DFT results

According to DFT-r2SCAN, Mn2ScO6 (P-31m, #162) has a density ρ of 4.55 g/cm^3, an E_hull (compound itself excluded from the hull) of 69 meV atom⁻¹, a cohesive energy of 5.42 eV per atom and a total density of states (TDOS) at EF of 0.67 per eV per atom. According to rev-vdW-DF2, ScAlCO (R-3m, #166) has an E_form of -1.54 eV per atom.